{"compound": "tetragonal Sb2SnSr2(100) surface", "space_group": "P4/mbm, no. 127", "system": "4.1 Å thick", "method": "HSE", "remark": "doubtful: it includes the strain energy of another functional's geometry", "surface energy σ [J/m^2]": 0.56}
{"compound": "1T-titanium(IV) selenide", "system": "Mo_{Ti} defect, site fraction 1/9", "method": "r2SCAN+rVV10", "DOS near E_F (about ±0.4 eV) [states/eV per atom]": 0.287, "DOS spin polarization near E_F [%]": 23.10, "total magnetic moment per cell [μB]": 2.252, "largest single-site spin moment (m_max) [μB]": 1.583}
{"compound": "trigonal CMg2NTi4(11-20) surface", "space_group": "P-3m1, no. 164", "system": "6.1 Å thick", "method": "HSE", "workfunction [eV]": 3.33}
{"compound": "tetragonal Fe5NiPd2Pt2(110) surface", "space_group": "P4mm, no. 99", "system": "5.6 Å thick", "method": "SevenNet-0 (machine-learned potential)", "surface energy σ [J/m^2]": 1.64}
{"compound": "monoclinic PdSe4Sn", "space_group": "P2/m, no. 10", "method": "r2SCAN+D3(BJ)", "ΔH_f [eV per atom]": -0.38}
{"compound": "monoclinic BiCs2O10SbSr4", "space_group": "C2/m, no. 12", "method": "HSE", "ΔH_f [eV per atom]": -2.08}
{"compound": "K2CdSnS4", "space_group": "I-42m", "method": "r2SCAN+D3(BJ)", "effective mass of electrons [mₑ]": 0.35}
{"compound": "orthorhombic AuO3Sc", "space_group": "Cmmm, no. 65", "system": "Sc_{Au}× defect (site 1 of 2), 30-atom supercell, elemental reference states", "method": "r2SCAN+D3(BJ)", "ΔE_f [eV]": -9.59}
{"compound": "orthorhombic Al8FeRh2(001) surface", "space_group": "Immm, no. 71", "system": "16.0 Å thick", "method": "GGA-PBEsol", "remark": "not the ground state", "workfunction [eV]": 4.54}
{"compound": "cubic CdZrF6 (cadmium hexafluorozirconate)", "space_group": "Fm-3m, no. 225", "system": "(001) face, 16.9 Å thick", "method": "r²SCAN", "E_vac − E_CBM [eV]": 3.79}
{"compound": "monoclinic AcCFN2(010) surface", "space_group": "P21/m, no. 11", "system": "8.2 Å thick", "method": "r²SCAN", "average nearest-neighbour interatomic distance [Å]": 1.709, "separation of the film's two opposite outermost atomic planes [Å]": 6.385, "separation of the closest pair of atoms [Å]": 1.225}
{"compound": "monoclinic As5Ga7P2", "space_group": "Cm, no. 8", "system": "v_{As}× defect (site 5 of 5), 28-atom supercell, elemental reference states", "method": "PBEsol+D3(BJ)", "remark": "doubtful: it includes the strain energy of another functional's geometry", "ΔE_f [eV]": 3.47}
{"compound": "rock-salt calcium monotelluride", "method": "PET-MAD-S 1.6 (machine-learned potential)", "bulk modulus B [GPa]": 40, "measured": "bulk modulus 41.8 GPa (rocksalt)"}
{"compound": "cubic Ag2BPd6(111) surface", "space_group": "Fm-3m, no. 225", "system": "9.3 Å thick", "method": "HSE12s", "theoretical electronic band gap [eV]": 0.00}
{"compound": "tetragonal Ag2MgSn", "space_group": "P4/mmm, no. 123", "method": "GGA-PBEsol", "DOS near E_F (about ±0.4 eV) [states/eV per atom]": 0.299}
{"compound": "monoclinic ordered Mg0.25Cd0.75Te", "space_group": "Pm, no. 6", "system": "v_{Cd}× defect (site 1 of 3), 32-atom supercell", "method": "r²SCAN", "remark": "doubtful: the moment doesn't fit the electron count, so bands are partly filled on this k-mesh", "total magnetic moment per cell [μB]": 1.25, "largest single-site spin moment (m_max) [μB]": 0.173}